Task: estimate the r2SCAN+rVV10 result for tetragonal PtThTe (P4/nmm) (elements: metals).
Answer: energy of the cheapest swap of two unlike atoms 1.93 eV

Q: What does DFT-r2SCAN give for rhombohedral LiMgScTeO6 (R3) (elements: metals)?
A: The energy of the cheapest swap of two unlike atoms is 0.17 eV.

Q: What does DFT-r2SCAN give for W2TeS3 (P3m1) (elements: metals)?
A: The energy of the cheapest swap of two unlike atoms is 7.51 eV.

Task: estimate the r2SCAN+rVV10 result for hexagonal Ca2CuGa2As3 (P-6m2) (elements: metals).
Answer: energy of the cheapest swap of two unlike atoms 1.55 eV

Q: What does DFT-r2SCAN give for orthorhombic Sc2NiSi6 (Cmmm) (elements: metals)?
A: The energy of the cheapest swap of two unlike atoms is 2.45 eV.

Q: What does r2SCAN+rVV10 give for tetragonal Ag2WS4 (I-42m) (elements: metals)?
A: The energy of the cheapest swap of two unlike atoms is 2.74 eV.

Task: estimate the DFT-HSE06 result for KCuThSeS2 (Cmcm) (elements: metals) (remark: another defect is cheaper).
Answer: energy of the cheapest swap of two unlike atoms 2.66 eV

Task: estimate the DFT-r2SCAN result for Co3B (Pnma) (remark: another defect is cheaper).
Answer: energy of the cheapest swap of two unlike atoms 2.30 eV

Task: estimate the DFT-PBEsol result for orthorhombic KCuZrSe3 (Cmcm) (elements: metals).
Answer: energy of the cheapest swap of two unlike atoms 1.91 eV